Relaxed structures from a DFT study of Re on Y's site in YAl3N4 (Cm)

They can include metastable forms and reference structures, such as a clean host or a free molecule. Learned potentials proposed many of the starting structures, and made any amorphous part.

A periodic cell (Al27N36ReY8, charge +1, atomic moments summing to 2.6 μB), relaxed in r2SCAN with forces of up to 0.26 eV/Å left:
72
Lattice="0 -9.8123 0 9.1326 0 5.0285 -8.6343 -4.9061 5.0669" pbc="T T T"
Y 0.016 -6.627 0.024
Y 0.017 -3.178 0.025
N 0.141 -8.419 1.329
N 0.145 -4.903 1.271
N 0.139 -1.385 1.331
Al 1.885 -8.234 2.09
Al 1.835 -4.903 2.068
Al 1.884 -1.57 2.089
Al -1.375 -11.382 2.449
Al -1.373 -8.232 2.448
Al -1.332 -4.901 2.4
N 4.762 -8.198 3.448
N -1.187 -6.563 3.364
N 4.719 -4.903 3.42
N -1.187 -3.239 3.364
N 4.762 -1.609 3.446
N -1.242 -9.807 3.487
N 1.309 -8.186 3.934
N 1.276 -4.901 3.93
N 1.309 -1.618 3.934
N -4.66 -9.805 3.972
N -4.654 -6.518 3.98
N -4.654 -3.284 3.98
Al 0.414 -6.552 4.428
Al 0.413 -3.251 4.428
Al -5.538 -11.45 4.477
Al 0.396 -9.808 4.478
Al -5.542 -8.164 4.478
Al 6.362 -8.152 4.474
Al -5.538 -4.901 4.53
Al 6.344 -4.902 4.455
Al 6.362 -1.652 4.472
Y -2.682 -6.539 5.026
Y 3.205 -4.905 5.03
Y -2.682 -3.264 5.024
Y -2.741 -9.814 5.084
Y 3.236 -8.16 5.051
Y 3.236 -1.643 5.051
N -2.573 -11.472 6.399
N 3.328 -9.808 6.389
N -2.574 -8.15 6.397
N 3.324 -6.516 6.415
N -2.516 -4.903 6.394
N 3.323 -3.289 6.414
N -5.856 -11.471 6.525
N 0.092 -9.808 6.501
N 6.013 -8.18 6.491
N -5.856 -8.146 6.525
N 0.105 -6.548 6.472
N -5.751 -4.902 6.544
N 6.012 -4.9 6.492
N 0.106 -3.258 6.472
N 6.013 -1.622 6.489
Al -0.862 -11.442 7.133
Al 5.03 -9.807 7.133
Al -0.863 -8.176 7.133
Al 5.042 -6.519 7.131
Al -0.796 -4.902 7.091
Al 5.041 -3.282 7.132
Al 1.819 -13.05 7.487
Al -4.041 -11.463 7.518
Al 1.844 -9.809 7.506
Al -4.041 -8.156 7.517
Al 1.819 -6.566 7.486
Al -3.999 -4.903 7.502
N 1.971 -11.44 8.489
N 1.97 -8.177 8.487
N 1.834 -4.901 8.549
N -1.399 -11.438 9.013
N -1.398 -8.177 9.013
N -1.234 -4.901 9.01
Re 0.488 -4.903 10.052

A periodic cell (Al27N36ReY8, charge +3, atomic moments summing to 0.9 μB), relaxed in r2SCAN with forces of up to 0.12 eV/Å left:
72
Lattice="0 -9.8123 0 9.1326 0 5.0285 -8.6343 -4.9061 5.0669" pbc="T T T"
Y 0.02 -6.582 0.012
Y 0.021 -3.232 0.013
N 0.12 -8.448 1.218
N 0.121 -1.368 1.22
N 0.145 -4.907 1.303
Al 1.944 -8.214 2.08
Al 1.851 -4.907 2.074
Al 1.943 -1.602 2.082
Al -1.426 -11.414 2.443
Al -1.428 -8.213 2.443
Al -1.357 -4.906 2.403
N -1.211 -9.813 3.403
N -1.197 -6.574 3.358
N 4.713 -4.909 3.419
N -1.196 -3.238 3.36
N 4.762 -8.192 3.464
N 4.761 -1.627 3.464
N 1.292 -8.186 3.874
N 1.282 -4.906 3.927
N 1.294 -1.627 3.876
N -4.637 -9.813 3.97
N -4.658 -6.517 3.999
N -4.658 -3.297 3.999
N 7.442 -9.812 4.101
Al 0.404 -9.814 4.437
Al 0.417 -6.549 4.399
Al 0.416 -3.264 4.401
Al -5.522 -11.445 4.485
Al -5.522 -8.183 4.486
Al 6.327 -8.096 4.517
Al 6.323 -4.908 4.459
Al 6.327 -1.72 4.517
Al -5.49 -4.907 4.579
Y 3.21 -8.162 5.048
Y -2.676 -6.527 5.046
Y 3.205 -4.909 5.039
Y -2.678 -3.293 5.045
Y 3.211 -1.658 5.048
Y -2.698 -9.817 5.054
N -2.567 -11.472 6.385
N 3.325 -9.816 6.371
N -2.567 -8.161 6.384
N 3.309 -6.519 6.437
N 3.308 -3.3 6.438
N -5.852 -11.472 6.516
N 0.096 -9.815 6.475
N -5.852 -8.155 6.516
N 5.998 -8.169 6.493
N 0.127 -6.553 6.497
N -2.488 -4.91 6.464
N 6.002 -4.907 6.495
N 0.126 -3.265 6.497
N 5.998 -1.645 6.492
N -5.755 -4.908 6.552
Al -0.863 -11.441 7.13
Al 5.018 -9.814 7.129
Al -0.863 -8.189 7.13
Al 5.029 -6.513 7.15
Al -0.756 -4.909 7.062
Al 5.029 -3.301 7.15
Al 1.825 -13.01 7.494
Al -4.029 -11.457 7.514
Al 1.847 -9.816 7.483
Al -4.03 -8.174 7.513
Al 1.826 -6.622 7.493
Al -3.989 -4.91 7.545
N 1.975 -11.429 8.501
N 1.975 -8.204 8.501
N 1.809 -4.91 8.694
N -1.392 -11.435 9.017
N -1.392 -8.192 9.016
Re 0.486 -4.909 10.073

A periodic cell (Al27N36ReY8, charge -1, atomic moments summing to 2.5 μB), relaxed in r2SCAN with forces of up to 0.35 eV/Å left:
72
Lattice="0 -9.8123 0 9.1326 0 5.0285 -8.6343 -4.9061 5.0669" pbc="T T T"
Y 0.037 -6.715 0.032
Y 0.014 -3.104 0.031
N 0.168 -4.916 1.234
N 0.213 -8.45 1.341
N 0.308 -1.414 1.371
Al 1.85 -4.915 2.042
Al 1.899 -8.287 2.088
Al 1.959 -1.575 2.114
Al -1.286 -11.352 2.379
Al -1.308 -8.293 2.403
Al -1.285 -4.92 2.385
N -1.158 -6.592 3.349
N -1.144 -3.246 3.34
N 4.746 -8.181 3.445
N 4.728 -4.923 3.43
N 4.792 -1.631 3.449
N -1.205 -9.833 3.511
N 1.292 -4.926 3.914
N -4.641 -9.829 3.983
N 1.34 -8.205 3.965
N -4.649 -6.545 3.986
N -4.646 -3.305 3.992
N 1.374 -1.643 3.988
Al 0.432 -6.578 4.423
Al 0.446 -3.263 4.423
Al -5.53 -11.474 4.49
Al 0.438 -9.837 4.49
Al -5.53 -8.188 4.499
Al 6.351 -8.147 4.463
Al 6.359 -4.922 4.456
Al 6.426 -1.649 4.488
Al -5.579 -4.927 4.566
Re 8.744 -9.882 4.972
Y -2.669 -6.566 4.988
Y 3.207 -4.929 5.031
Y -2.658 -3.263 4.976
Y -2.715 -9.825 5.081
Y 3.253 -8.192 5.069
Y 3.299 -1.669 5.079
N -2.525 -4.909 6.307
N -2.558 -11.488 6.396
N 3.343 -9.831 6.409
N -2.546 -8.165 6.385
N 3.328 -6.536 6.419
N 3.331 -3.332 6.426
N -5.826 -11.483 6.524
N 0.11 -9.829 6.519
N -5.786 -8.18 6.54
N 6.003 -8.187 6.506
N 0.116 -6.556 6.476
N 6.025 -4.923 6.507
N 0.121 -3.277 6.465
N 5.991 -1.661 6.521
N -5.671 -4.917 6.576
Al -0.814 -4.904 7.044
Al -0.85 -11.464 7.145
Al 5.05 -9.829 7.144
Al -0.846 -8.192 7.145
Al 5.045 -6.542 7.143
Al 5.046 -3.311 7.15
Al -4.04 -11.472 7.508
Al 1.859 -9.832 7.527
Al -4.001 -8.173 7.527
Al 1.841 -6.543 7.543
Al -3.946 -4.909 7.509
Al 1.838 -3.316 7.543
N 1.993 -11.473 8.49
N 1.988 -8.197 8.501
N 1.877 -4.934 8.612
N -1.448 -4.85 8.847
N -1.398 -11.441 9.018
N -1.413 -8.225 8.999

A periodic cell (Al27N36ReY8, charge -2), relaxed in r2SCAN with forces of up to 0.16 eV/Å left:
72
Lattice="0 -9.8123 0 9.1326 0 5.0285 -8.6343 -4.9061 5.0669" pbc="T T T"
N 0.19 -8.432 1.234
N 0.138 -4.905 1.21
N 0.188 -1.381 1.24
Al 1.857 -8.281 2.027
Al 1.818 -4.906 2.011
Al 1.858 -1.533 2.028
Al -1.284 -8.249 2.386
Al -1.308 -4.906 2.36
Al -1.284 -1.566 2.388
N -1.173 -6.562 3.349
N 4.675 -4.909 3.433
N -1.176 -3.253 3.353
N -1.234 -9.813 3.469
N 4.68 -8.124 3.502
N 4.681 -1.695 3.503
N 1.29 -8.202 3.897
N 1.307 -4.907 3.891
N 1.288 -1.613 3.898
N -4.646 -9.811 3.974
N -4.568 -3.278 4.048
N -4.565 -6.532 4.051
N 6.822 -9.815 4.229
Al 0.395 -9.813 4.445
Al 0.427 -6.557 4.383
Al 0.428 -3.256 4.386
Al -5.51 -11.463 4.503
Al -5.509 -8.159 4.504
Al 6.31 -4.907 4.458
Al 6.265 -8.056 4.569
Al -5.519 -4.906 4.608
Al 6.265 -1.761 4.572
Y 3.155 -11.481 5.091
Y -2.732 -9.814 5.057
Y 3.155 -8.142 5.092
Y -2.589 -6.505 5.085
Y 3.198 -4.904 5.08
Y -2.596 -3.31 5.086
N -2.583 -11.461 6.403
N 3.349 -9.811 6.386
N -2.583 -8.167 6.402
N 0.139 -6.587 6.382
N 0.145 -3.222 6.387
N -5.831 -11.462 6.506
N 0.105 -9.811 6.514
N -5.831 -8.163 6.506
N 3.333 -6.511 6.466
N -2.435 -4.908 6.529
N 6.003 -4.906 6.512
N 3.333 -3.297 6.465
N 5.99 -8.135 6.566
N -5.66 -4.906 6.602
N 5.99 -1.676 6.568
Al -0.861 -11.452 7.14
Al 5.051 -9.811 7.137
Al -0.862 -8.173 7.14
Al 5.046 -6.521 7.199
Al -0.647 -4.906 7.162
Al 5.046 -3.29 7.2
Al -4.082 -11.452 7.517
Al 1.884 -9.812 7.537
Al -4.08 -8.177 7.517
Al 1.827 -6.48 7.62
Al -3.943 -4.909 7.627
Al 1.828 -3.329 7.619
N 2.024 -11.445 8.488
N 2.025 -8.178 8.487
N 2.04 -4.904 8.651
N -1.463 -11.403 9.005
N -1.463 -8.223 9.006
Re -0.052 -4.909 9.723
Y 0.497 -11.624 10.056
Y 0.498 -7.997 10.055

A periodic cell (Al27N36ReY8, charge -1, atomic moments summing to 2.6 μB), relaxed in r2SCAN with forces of up to 0.18 eV/Å left:
72
Lattice="0 -9.8123 0 9.1326 0 5.0285 -8.6343 -4.9061 5.0669" pbc="T T T"
N 0.141 -8.426 1.286
N 0.137 -4.916 1.257
N 0.171 -1.404 1.281
N 3.015 -9.816 1.731
Al 1.872 -8.271 2.072
Al 1.823 -4.91 2.061
Al 1.89 -1.555 2.088
Al -1.345 -11.374 2.402
Al -1.358 -8.249 2.405
Al -1.351 -4.909 2.377
N -1.215 -6.568 3.33
N -1.199 -3.243 3.323
N -1.235 -9.816 3.474
N 4.801 -8.146 3.492
N 4.689 -4.906 3.455
N 4.801 -1.66 3.496
N -4.704 -9.799 3.948
N 1.29 -8.194 3.913
N 1.272 -4.91 3.928
N 1.301 -1.621 3.924
N -4.605 -13.096 4.043
N -4.651 -6.482 4.042
N 7.32 -9.791 4.07
Al 0.38 -6.58 4.392
Al 0.391 -3.238 4.393
Al -5.548 -11.474 4.468
Al 0.391 -9.814 4.47
Al 6.397 -8.181 4.514
Al -5.555 -8.135 4.472
Al 6.335 -4.902 4.466
Al 6.403 -1.608 4.513
Al -5.544 -4.861 4.798
Re -8.216 -4.912 4.897
Y -2.783 -9.816 5.027
Y 3.225 -8.17 5.009
Y 3.234 -1.654 5.027
Y -8.595 -11.564 5.07
Y -8.606 -8.081 5.07
Y -2.627 -6.516 5.082
Y 3.185 -4.908 5.079
Y -2.595 -3.294 5.091
N 0.014 -12.944 6.335
N 3.324 -9.812 6.349
N 0.008 -6.692 6.326
N -2.617 -11.428 6.395
N -2.624 -8.196 6.386
N 3.312 -6.556 6.42
N 3.32 -3.273 6.438
N -5.863 -11.474 6.524
N 0.081 -9.811 6.495
N -5.859 -8.154 6.53
N 5.995 -8.167 6.538
N -2.432 -4.912 6.477
N 5.983 -4.902 6.496
N 6.004 -1.629 6.53
Al -0.899 -11.408 7.115
Al 5.02 -9.804 7.116
Al -0.906 -8.214 7.107
Al 5.018 -6.519 7.182
Al -0.653 -4.908 7.235
Al 5.035 -3.28 7.185
Al 1.719 -13.021 7.377
Al 1.71 -6.623 7.358
Al -4.06 -11.455 7.532
Al 1.845 -9.812 7.48
Al -4.056 -8.169 7.536
Al -3.886 -4.905 7.624
N 1.196 -4.925 7.962
N 1.97 -11.447 8.44
N 1.964 -8.177 8.446
N -1.389 -11.425 9.017
N -1.395 -8.184 9.011

A periodic cell (Al54N72ReY17, charge +4), relaxed in r2SCAN:
144
Lattice="-6.4205 -3.2708 -10.0826 -5.9223 -11.4476 0.0128 -11.8446 6.5415 0.0256" pbc="T T T"
Y -12.312 -11.467 -10.044
Y -18.223 0.014 -10.035
N -12.218 -13.363 -8.885
N -18.141 1.911 -8.878
N -12.184 -9.832 -8.741
N -18.109 -8.168 -8.724
N -12.193 -6.544 -8.729
N -18.126 -4.9 -8.704
N -12.205 -3.279 -8.74
N -18.108 -1.617 -8.721
N -12.199 -0.007 -8.743
N -15.447 -9.807 -8.615
N -21.309 -8.175 -8.56
N -9.524 -8.189 -8.62
N -15.446 -6.537 -8.619
N -21.404 -4.927 -8.601
N -9.518 -4.914 -8.627
N -15.449 -3.27 -8.622
N -9.522 -1.632 -8.633
N -15.483 0.018 -8.632
Al -10.487 -9.806 -7.979
Al -16.399 -8.165 -7.987
Al -10.509 -6.576 -7.975
Al -16.404 -4.906 -7.985
Al -10.529 -3.277 -7.987
Al -16.396 -1.65 -7.979
Al -10.51 0.033 -7.986
Al -16.249 1.66 -7.955
Al -22.174 -6.568 -7.932
Al -13.684 -9.803 -7.648
Al -19.525 -8.175 -7.557
Al -13.685 -6.543 -7.625
Al -19.585 -4.893 -7.585
Al -7.842 -4.875 -7.63
Al -13.688 -3.283 -7.626
Al -7.849 -1.669 -7.632
Al -19.609 -1.636 -7.631
Al -13.656 -0.013 -7.611
N -13.511 -11.496 -6.729
N -7.582 -6.492 -6.738
N -7.61 -3.27 -6.695
N -13.551 -8.192 -6.634
N -19.508 -6.53 -6.58
N -13.558 -4.914 -6.625
N -19.489 -3.246 -6.601
N -13.557 -1.644 -6.643
N -13.566 1.623 -6.627
N -5.122 -1.643 -6.216
N -16.967 1.65 -6.2
N -11.04 -9.818 -6.119
N -16.988 -8.174 -6.111
N -11.031 -6.551 -6.111
N -16.98 -4.902 -6.106
N -11.043 -3.278 -6.128
N -16.948 -1.631 -6.112
N -11.049 -0.002 -6.124
Al -11.925 -11.447 -5.651
Al -11.934 -8.179 -5.601
Al -17.855 -6.538 -5.611
Al -11.939 -4.917 -5.603
Al -17.846 -3.256 -5.627
Al -6.003 -3.269 -5.649
Al -11.938 -1.643 -5.609
Al -17.833 0.004 -5.635
Al -11.939 1.626 -5.593
Y -9.078 -6.553 -5.065
Y -9.096 0.013 -5.082
Y -9.13 -9.835 -4.992
Y -15.05 -8.147 -5.023
Y -15.054 -4.907 -5.008
Y -9.118 -3.273 -5.04
Y -15.017 -1.666 -5.003
Y -3.229 -1.608 -4.992
Y -15.052 1.634 -5.007
N -8.965 -8.175 -3.687
N -8.98 -4.92 -3.714
N -8.98 -1.616 -3.726
N -14.909 -0.013 -3.677
N -8.983 1.641 -3.717
N -14.883 3.28 -3.667
N -8.887 -11.447 -3.567
N -14.945 -6.517 -3.609
N -6.304 -6.529 -3.613
N -12.253 -4.914 -3.56
N -14.948 -3.308 -3.598
N -6.286 -3.258 -3.615
N -12.26 -1.657 -3.574
N -6.268 -0.001 -3.598
N -12.239 1.626 -3.565
N -12.236 -8.173 -3.547
N -18.12 -6.546 -3.511
N -18.121 -3.26 -3.516
Al -18.997 -4.903 -3.007
Al -7.274 -4.898 -2.967
Al -7.277 -1.625 -2.975
Al -7.279 1.641 -2.967
Al -7.269 -8.143 -2.945
Al -13.205 -6.53 -2.918
Al -13.203 -3.294 -2.916
Al -13.198 -0.018 -2.936
Al -13.189 3.238 -2.921
Al -10.458 -8.162 -2.585
Al -16.423 -6.673 -2.577
Al -10.465 -4.913 -2.595
Al -4.529 -3.265 -2.59
Al -16.428 -3.143 -2.573
Al -10.467 -1.644 -2.605
Al -16.392 0.034 -2.578
Al -4.521 0.006 -2.564
Al -10.466 1.59 -2.602
N -10.271 -9.817 -1.565
N -10.332 -6.543 -1.595
N -4.405 -4.888 -1.608
N -10.342 -3.275 -1.619
N -4.349 -1.619 -1.571
N -10.341 -0.021 -1.613
N -10.364 3.216 -1.573
N -16.288 -1.587 -1.548
N -16.437 -4.905 -1.278
N -7.795 -8.142 -1.06
N -7.828 -4.893 -1.102
N -7.833 -1.634 -1.113
N -13.754 -0.018 -1.062
N -7.842 1.635 -1.099
N -13.808 -6.523 -1.041
N -13.801 -3.294 -1.035
N -13.717 3.241 -1.035
N -1.627 0.003 -0.888
Al -8.725 -6.502 -0.568
Al -8.727 -3.264 -0.592
Al -8.728 -0.009 -0.59
Al -8.725 3.251 -0.572
Al -8.749 -9.67 -0.488
Al -2.826 -1.772 -0.491
Al -14.644 -1.627 -0.544
Al -14.644 1.602 -0.542
Al -14.58 -4.906 -0.427
Y -11.833 -6.538 0.013
Re -17.766 -4.906 0.021
Y -5.912 -4.907 0
Y -11.819 -3.256 0.012
Y -5.928 -1.644 -0.004
Y -11.814 0 0.014
Y -5.921 1.626 -0.009

A periodic cell (Al54N72ReY17, charge +2, atomic moments summing to 1.8 μB), relaxed in r2SCAN with forces of up to 0.10 eV/Å left:
144
Lattice="-6.4205 -3.2708 -10.0826 -5.9223 -11.4476 0.0128 -11.8446 6.5415 0.0256" pbc="T T T"
Y -12.323 -8.21 -10.066
Y -18.25 -6.526 -10.054
Y -18.24 -3.233 -10.051
Y -12.316 -11.539 -10.032
Y -18.258 -9.807 -10.049
Y -18.229 0.091 -10.021
N -12.185 -13.365 -8.787
N -18.11 1.919 -8.778
N -12.177 -9.871 -8.735
N -18.093 -8.165 -8.708
N -12.183 -6.561 -8.724
N -18.119 -4.884 -8.706
N -12.197 -3.281 -8.73
N -18.104 -1.574 -8.72
N -12.193 -0.008 -8.725
N -15.436 -9.816 -8.597
N -21.297 -8.174 -8.552
N -9.519 -8.187 -8.611
N -15.438 -6.535 -8.6
N -21.394 -4.937 -8.582
N -9.506 -4.904 -8.619
N -15.447 -3.26 -8.602
N -9.508 -1.644 -8.622
N -15.474 0.036 -8.603
Al -10.479 -9.823 -7.977
Al -16.388 -8.172 -7.97
Al -10.487 -6.56 -7.976
Al -16.404 -4.898 -7.973
Al -10.506 -3.276 -7.981
Al -16.399 -1.622 -7.969
Al -10.49 0.008 -7.981
Al -16.347 1.697 -7.962
Al -22.266 -6.598 -7.945
Al -13.667 -9.826 -7.632
Al -19.538 -8.172 -7.565
Al -13.671 -6.548 -7.618
Al -19.591 -4.9 -7.59
Al -7.781 -4.847 -7.625
Al -13.678 -3.276 -7.614
Al -7.782 -1.697 -7.627
Al -19.595 -1.619 -7.619
Al -13.669 0.003 -7.606
N -13.508 -11.5 -6.695
N -7.585 -6.491 -6.707
N -13.54 -8.198 -6.628
N -19.47 -6.53 -6.584
N -13.551 -4.916 -6.62
N -7.639 -3.271 -6.607
N -19.477 -3.247 -6.61
N -13.558 -1.635 -6.627
N -13.535 1.633 -6.615
N -5.115 -1.645 -6.159
N -11.035 -9.821 -6.11
N -16.96 -8.174 -6.094
N -11.029 -6.548 -6.105
N -16.968 -4.897 -6.098
N -11.056 -3.275 -6.12
N -16.956 -1.625 -6.102
N -11.033 -0.007 -6.11
N -16.964 1.654 -6.141
Al -11.919 -11.456 -5.625
Al -11.924 -8.183 -5.595
Al -17.842 -6.538 -5.59
Al -11.935 -4.916 -5.597
Al -17.848 -3.256 -5.606
Al -6.012 -3.266 -5.603
Al -11.939 -1.637 -5.6
Al -17.836 0.014 -5.609
Al -11.92 1.629 -5.586
Y -9.078 -6.539 -5.05
Y -9.086 0.007 -5.059
Y -9.115 -9.824 -5.002
Y -15.031 -8.155 -5.003
Y -15.047 -4.907 -5.003
Y -9.149 -3.269 -5.003
Y -15.034 -1.658 -4.992
Y -3.2 -1.624 -5.009
Y -15.039 1.633 -5.008
N -8.966 -8.17 -3.683
N -8.979 -4.92 -3.68
N -8.978 -1.612 -3.688
N -14.905 -0.008 -3.664
N -8.98 1.638 -3.693
N -14.882 3.273 -3.66
N -8.917 -11.448 -3.605
N -14.934 -6.518 -3.611
N -6.304 -6.529 -3.587
N -14.939 -3.301 -3.606
N -6.292 -3.26 -3.568
N -12.25 -1.651 -3.555
N -6.286 0.001 -3.576
N -12.229 1.627 -3.553
N -12.235 -8.172 -3.541
N -18.128 -6.544 -3.523
N -12.245 -4.911 -3.548
N -18.134 -3.262 -3.53
Al -19.036 -4.905 -2.963
Al -7.266 -8.151 -2.935
Al -13.204 -6.53 -2.906
Al -7.272 -4.899 -2.939
Al -13.206 -3.287 -2.907
Al -7.275 -1.629 -2.944
Al -13.196 -0.01 -2.924
Al -7.275 1.641 -2.945
Al -13.182 3.249 -2.915
Al -10.451 -8.17 -2.569
Al -10.463 -4.915 -2.568
Al -4.521 -3.264 -2.576
Al -10.465 -1.635 -2.576
Al -16.388 0.023 -2.557
Al -4.528 0.003 -2.572
Al -10.462 1.611 -2.575
Al -16.417 -6.614 -2.545
Al -16.423 -3.197 -2.545
N -10.279 -9.822 -1.569
N -10.334 -6.548 -1.574
N -4.402 -4.891 -1.593
N -10.34 -3.273 -1.593
N -4.355 -1.617 -1.574
N -10.336 -0.01 -1.587
N -10.356 3.238 -1.564
N -16.283 -1.603 -1.546
N -16.411 -4.905 -1.395
N -7.803 -8.158 -1.058
N -7.829 -4.899 -1.072
N -7.829 -1.632 -1.078
N -13.754 -0.012 -1.051
N -7.835 1.641 -1.075
N -13.797 -6.521 -1.035
N -13.795 -3.289 -1.033
N -1.721 0.002 -0.982
N -13.722 3.255 -1.037
Al -8.717 -6.526 -0.551
Al -8.723 -3.267 -0.563
Al -8.722 -0.002 -0.561
Al -8.728 3.263 -0.551
Al -8.711 -9.746 -0.514
Al -2.786 -1.699 -0.519
Al -14.65 -1.628 -0.533
Al -14.635 1.623 -0.535
Al -14.62 -4.903 -0.443
Re -17.781 -4.904 -0.05
Y -5.906 -1.651 0.009
Y -5.903 1.627 0.005

A periodic cell (Al54N72ReY17), relaxed in r2SCAN:
144
Lattice="-6.4205 -3.2708 -10.0826 -5.9223 -11.4476 0.0128 -11.8446 6.5415 0.0256" pbc="T T T"
Y -18.286 -9.806 -10.055
Y -12.324 -8.275 -10.063
Y -18.251 -3.169 -10.051
Y -12.331 -11.705 -10.043
Y -18.244 0.262 -10.029
N -12.184 -9.955 -8.759
N -12.166 -13.401 -8.667
N -18.079 -8.159 -8.726
N -12.183 -6.592 -8.742
N -18.114 -4.855 -8.738
N -12.198 -3.291 -8.741
N -18.114 -1.488 -8.749
N -12.187 -0.009 -8.732
N -18.093 1.962 -8.656
N -15.431 -9.827 -8.599
N -21.274 -8.173 -8.555
N -9.528 -8.196 -8.62
N -15.438 -6.532 -8.602
N -21.378 -4.951 -8.583
N -9.503 -4.903 -8.627
N -15.456 -3.239 -8.607
N -9.5 -1.657 -8.629
N -15.459 0.056 -8.6
Al -10.492 -9.861 -7.999
Al -16.38 -8.179 -7.982
Al -10.48 -6.56 -7.998
Al -16.409 -4.885 -7.991
Al -10.492 -3.282 -7.995
Al -16.421 -1.575 -7.988
Al -10.475 -0.011 -7.995
Al -22.31 -6.629 -7.93
Al -16.392 1.736 -7.945
Al -13.653 -9.865 -7.638
Al -19.54 -8.17 -7.591
Al -13.669 -6.56 -7.633
Al -19.592 -4.895 -7.618
Al -7.744 -4.821 -7.604
Al -13.681 -3.272 -7.628
Al -7.741 -1.725 -7.602
Al -19.588 -1.588 -7.634
Al -13.675 0.011 -7.622
N -13.517 -11.505 -6.656
N -13.537 -8.211 -6.65
N -7.603 -6.489 -6.675
N -19.445 -6.526 -6.621
N -13.559 -4.921 -6.64
N -19.466 -3.238 -6.65
N -13.562 -1.631 -6.637
N -13.518 1.638 -6.628
N -7.68 -3.273 -6.519
N -11.041 -9.826 -6.119
N -16.948 -8.179 -6.108
N -11.042 -6.547 -6.122
N -16.97 -4.89 -6.121
N -11.078 -3.278 -6.133
N -16.967 -1.611 -6.116
N -5.103 -1.646 -6.097
N -11.032 -0.016 -6.12
N -16.954 1.654 -6.076
Al -11.919 -11.465 -5.604
Al -11.927 -8.188 -5.613
Al -17.837 -6.538 -5.606
Al -11.949 -4.918 -5.614
Al -6.022 -3.267 -5.567
Al -17.855 -3.246 -5.622
Al -11.949 -1.637 -5.611
Al -17.847 0.025 -5.593
Al -11.912 1.627 -5.599
Y -9.107 -9.805 -5.043
Y -15.023 -8.168 -5.015
Y -20.933 -6.546 -4.994
Y -9.099 -6.524 -5.049
Y -15.056 -4.906 -5.019
Y -9.196 -3.268 -4.97
Y -15.051 -1.649 -5.009
Y -9.094 -0.005 -5.046
Y -15.017 1.629 -5.01
N -8.951 -11.438 -3.674
N -8.982 -8.165 -3.699
N -8.989 -4.923 -3.656
N -8.986 -1.611 -3.659
N -14.909 -0.013 -3.664
N -8.987 1.635 -3.69
N -14.889 3.264 -3.662
N -12.247 -8.171 -3.554
N -18.151 -6.55 -3.575
N -14.942 -6.525 -3.641
N -6.316 -6.527 -3.579
N -12.252 -4.911 -3.556
N -18.155 -3.252 -3.581
N -14.946 -3.292 -3.639
N -12.25 -1.653 -3.557
N -6.307 0.004 -3.565
N -12.233 1.62 -3.565
N -6.305 -3.26 -3.534
Al -19.07 -4.9 -2.987
Al -7.278 -8.152 -2.945
Al -13.224 -6.532 -2.919
Al -7.278 -4.898 -2.926
Al -13.227 -3.286 -2.919
Al -7.278 -1.63 -2.93
Al -13.203 -0.014 -2.924
Al -7.283 1.64 -2.943
Al -13.187 3.25 -2.92
Al -10.456 -8.175 -2.575
Al -16.432 -6.588 -2.55
Al -10.475 -4.92 -2.555
Al -4.526 -3.266 -2.574
Al -10.475 -1.629 -2.558
Al -16.397 0.011 -2.552
Al -4.531 0.003 -2.596
Al -10.471 1.625 -2.572
Al -16.437 -3.222 -2.549
N -10.292 -9.821 -1.591
N -10.352 -6.553 -1.569
N -4.411 -4.896 -1.594
N -10.351 -3.273 -1.581
N -16.287 -1.609 -1.561
N -4.363 -1.614 -1.596
N -10.342 -0.002 -1.582
N -10.361 3.244 -1.58
N -16.437 -4.905 -1.505
N -7.824 -8.155 -1.081
N -13.815 -6.515 -1.054
N -7.84 -4.903 -1.059
N -13.815 -3.295 -1.053
N -7.832 -1.628 -1.06
N -13.761 -0.016 -1.055
N -1.804 0.002 -1.119
N -7.835 1.649 -1.071
N -13.737 3.247 -1.057
Al -8.672 -9.791 -0.567
Al -8.719 -6.545 -0.552
Al -8.726 -3.27 -0.553
Al -2.745 -1.655 -0.575
Al -8.726 0.007 -0.556
Al -8.746 3.272 -0.554
Al -14.69 -4.903 -0.473
Al -14.668 -1.633 -0.539
Al -14.637 1.633 -0.545
Re -6 -11.443 -0.153
Y -11.862 -3.241 0.021
Y -5.886 -1.672 0.001
Y -5.889 1.624 -0.003
